RuCu2Al3 [P4/mmm], (101) surface, 14.2 Å film; HSE06; density of states within about 0.2 eV of the Fermi level: 0.215 states/eV per atom
Ta8W [I4/mmm], (100) surface, 4.9 Å thin film; PBEsol; work function: 3.82 eV
Hf2In [P21/m]; HSEsol; volume: 21.3 Å³ per atom
Cd2S3Se3Zn4 [Pmm2], v_Cd⁰ center (next to 2 S and 2 Se), 24-atom supercell; MVS; theoretical widest gap near the Fermi level: 2.575 eV; theoretical gap between filled and empty levels: 0.000 eV
ordered MnSi0.75Ge0.25 [R3]; PBEsol; density of states within about 0.4 eV of the Fermi level: 0.775 states/eV per atom; spin polarisation near the Fermi level: -20.52 %; largest spin moment on one atom: 1.066 μB; energy of mixing from MnSi and MnGe in the P213 structure: 15.23 meV/atom
IrPt2Zr [P4/mmm], Nb_Zr center, 1 in every 8 substituted; r²SCAN; substitution energy: 1.29 eV
CdHg2Zn3Se6 [Pmm2], neutral Se vacancy (site 4 of 6), 24-atom cell, from the pure elements; HSE06 (remark: doubtful: it includes the strain energy of another functional's geometry); formation energy: 3.01 eV
Al2NbRh [Cmmm]; HSE06; theoretical band gap: 0.00 eV
PdPt2Zn3Zr3 [P31m], N_i⁰ center, 27-atom supercell; PBEsol; density of states within about 0.4 eV of the Fermi level: 0.582 states/eV per atom
BaLaBi [I4/mmm], neutral La-on-Ba antisite, 30-atom cell; r2SCAN+SOC; density of states within about 0.4 eV of the Fermi level: 1.099 states/eV per atom
CdGe2Na6 [C2/m], (010) surface, 5.2 Å thin film; HSE06; work function: 2.38 eV
CdPo [F-43m], (110) surface, 9.5 Å film; N12-SX; theoretical band gap: 1.35 eV